Calculated properties

formula; theory; remark; work of separation [J/m²]
monoclinic Pd₅B₂ (100) grown on cubic GaAs (110); r²SCAN+rVV10; this method failed a lab check: work of separation; 1.86
CsCl-type YAg (110) grown on monoclinic InGa₃N₄ (010) [wurtzite (11-20)]; r²SCAN+rVV10; this method failed a lab check: work of separation; 2.45